Simulation summary

PuCo<sub>3</sub>C (space group Pm-3m) by PET-OMat-S (machine-learned potential) => atomic volume 12 Å3/atom
Bi<sub>3</sub>AlO (space group Pm-3m) by r2SCAN meta-GGA => lowest zone-centre optic mode frequency (negative when imaginary) -88.44 cm^-1
Co<sub>2</sub>CuAl<sub>4</sub> (space group C2/m) by r2SCAN meta-GGA => density of states N(E) averaged over approximately E<sub>F</sub> ± 0.2 eV 0.495 states/eV per atom, degree of spin polarisation around E<sub>F</sub> -46.42 %, isotropic shear modulus μ (Hill approximation) 54.32 GPa, E<sub>VRH</sub> 140.2 GPa, max. atomic spin moment m<sub>s</sub> 1.250 Bohr magnetons, VRH Poisson's ratio 0.290
Cs<sub>2</sub>CaZn<sub>2</sub>Te<sub>4</sub> (space group C2/m) by PET-OMat-S (machine-learned potential) (remark: without LO-TO splitting) => highest Γ-point phonon frequency 199 cm^-1
Ti<sub>2</sub>CN (space group C2/m), uniaxial strain ε = -3% along [100] by GFN1-xTB (tight binding) => strain energy per atom 8.680 meV per atom, tension-positive uniaxial stress -10.11 GPa
MgCd2F6 (space group P-31m) by vdW-DF-cx (remark: doubtful: it includes the strain energy of another functional's geometry) => formation energy from the elements -2.6 eV atom⁻¹
Cd<sub>3</sub>STe<sub>2</sub> (space group Imm2) by DFT-LDA => atomic volume 30 Å3/atom
Be<sub>4</sub>FeSn (space group F-43m) by DFT (PBEsol) => formation energy from the elements 0.0 eV atom⁻¹